Computed values

Compound, Symmetry, Theory, Remark, Energy of mixing from V3Te2 and V3Se2 in the I4/mmm structure [meV/atom]
V3TeSe, Cmcm, r²SCAN+D3(BJ), doubtful, 6.632